[rev-vdW-DF2] the reaction MoCl5* → MoCl4* + Cl* on Mo(110) precovered with 5.3 Cl per nm², 1.12 nm² cell (remark: the layer rearranges into a higher form than its reference, and a lower one may exist; the barrier may be too low, as DFT didn't follow the whole path): stretched Mo-Cl bond length in the TS geometry (bond breaking) = 3.19 Å, imaginary frequency of the transition state (magnitude, rigid slab) = 25 cm-1, Bader charge on the adsorbate in the transition state (net) = -1.59 e, zero-point energy correction to the forward activation energy = 0.00 eV